First-principles data

zinc blende GaAs, migration of the sulfur interstitial, path: the lowest for long-range travel, charge 0 | DFT-r2SCAN (remark: this method missed its lab check) | lowest principal value of the saddle's elastic dipole less the ground state's orientation average (positive if it expands the crystal): -5.6 eV | middle principal value of the saddle's elastic dipole less the ground state's orientation average (positive if it expands the crystal): 4.0 eV | highest principal value of the saddle's elastic dipole less the ground state's orientation average (positive if it expands the crystal): 6.0 eV